DFT results

| Compound | Case | Functional | Remark | E_subst for In replacing Si, with μ(In) = E(InH3, gas) − (3/2)E(H2, gas) and μ(Si) = E(solid Si) per atom [eV] | Energy of segregation from the corresponding site 5.0 Å deep to this site (negative if favorable) [eV] |
|---|---|---|---|---|---|
| In in place of one Si atom 0.7 Å below the Si/Ti-terminated TiSi(210) surface | axes b < c < a, In relaxes off the site | BEEF-vdW on rescaled rev-vdW-DF2 geometries | the same calculation in rev-vdW-DF2 missed its lab check on pure metals | -0.34 | -0.87 |